First-principles data

- an antiparallel bilayer of MgCl2 on H-MoTe2 sliding from AbA BaC to AbA CbA stacking, sites lettered from the bottom, anions in capitals, strained to a common lattice: optB86b-vdW (remark: not checked against measurements) lattice constant 3.553 Å, change in the electrostatic potential step (vacuum above minus below) 21.4 mV, switchable 2D polarization (half the magnitude of the change in the vertical dipole per area) 0.095 pC/m
- gas-phase reaction PH2Cl → PH + HCl: transition-state theory on ωB97M-V (remark: not checked against measurements; the products need a change of spin) log10 of the high-pressure rate constant in s⁻¹ (200 °C) -17.7, log10 of the high-pressure rate constant in s⁻¹ (300 °C) -12.1, log10 of the high-pressure rate constant in s⁻¹ (400 °C) -8.1